{"compound": "3C-SiC", "space_group": "F-43m", "system": "platinum substitutional on carbon (Pt_C), net charge +1, 1 unpaired e⁻, 1E20 defects/cc, free-carrier scattering omitted", "method": "HSE06 (partly with r2SCAN force constants) + T-matrix and Boltzmann transport", "remark": "the same calculation in r2SCAN missed its lab check on dopants that give free carriers; the defect's scattering is probably a little low; leaves out scattering by the defect's spin or reorientation; from a small supercell, whose images affect the defect strongly", "κ_L reduction at 300 K [%]": 71, "thermal resistivity increment ΔW (300 K) [m K/kW]": 4.6}